elemental selenium (space group C2/m, No. 12) (at 1.5 GPa) was studied in DFT (PBE), where its mean magnitude of the group velocity on the Fermi surface equals 5.621 10⁵ m/s. 1T-vanadium(IV) sulfide (space group P3̄m1, No. 164) (cell parameters taken from CrS₂) was studied in DFT (PBE), where its mean magnitude of the group velocity on the Fermi surface equals 1.489 10⁵ m/s and its largest on-site spin moment equals 1.352 Bohr magnetons. Within r2SCAN meta-GGA, B11 TiAg (remark: doubtful) is found to have a mean magnitude of the group velocity on the Fermi surface of 2.794 10⁵ m/s. CuIn (space group P3̄m1, No. 164) was studied in DFT (PBEsol) (remark: doubtful), where its mean magnitude of the group velocity on the Fermi surface equals 9.507 10⁵ m/s. NdSn₂Pb (space group P4/mmm, No. 123) was studied in DFT (PBE) (remark: doubtful), where its mean magnitude of the group velocity on the Fermi surface equals 1.828 10⁵ m/s. Within DFT (PBE), Nb3Ge (space group Pm-3m) (remark: doubtful) is found to have a mean magnitude of the group velocity on the Fermi surface of 3.198 10⁵ m/s. Within DFT (PBE), B2 RuAl (space group Pm-3m) (remark: doubtful) is found to have a mean magnitude of the group velocity on the Fermi surface of 5.591 10⁵ m/s. NbN (space group Fm-3m) was studied in r2SCAN meta-GGA (remark: doubtful), where its mean magnitude of the group velocity on the Fermi surface equals 8.497 10⁵ m/s. SrCuOS (space group Pmmm) was studied in r2SCAN meta-GGA, where its mean magnitude of the group velocity on the Fermi surface equals 5.697 10⁵ m/s. Ti₂SeS (space group Imm2, No. 44) ((100)-plane biaxial strain: -0.75%) was studied in DFT (PBE), where its mean magnitude of the group velocity on the Fermi surface equals 2.207 10⁵ m/s, its total energy per atom referenced to zero strain equals 1.545 meV/atom and its direction-averaged in-plane stress σip (positive for tension) equals -2.044 GPa. Within DFT-LDA, InGaPSb (space group P3m1) (remark: doubtful) is found to have a mean magnitude of the group velocity on the Fermi surface of 3.629 10⁵ m/s. Experiment gives unstrained VPt3 (phase not stated) an ordered moment of 1 μB (for V, 1.7 K, atomically ordered). Within DFT (PBEsol), VPt3 (space group Pm-3m) (on the lattice of FePt3) is found to have a mean magnitude of the group velocity on the Fermi surface of 2.697 10⁵ m/s, a spin polarization near EF of 72.97 %, a largest on-site spin moment of 1.369 Bohr magnetons, an orientationally averaged unscreened plasma frequency of 4.586 eV and a ⟨ρλ⟩ (orientational average) of 8.525 10⁻¹⁶ Ω m².